Calculated properties

Formula  Space group  Functional  Result
ErZnGa  #194  r²SCAN  λ<sub>dip</sub> (reflectance) 470 nm; reflectance at the dip 38 %
LaYIr4Si4  P4/mmm  r²SCAN  real permittivity ε′ at 633 nm 5.2; absorptive part ε<sub>2</sub> of the complex permittivity for 633 nm light 14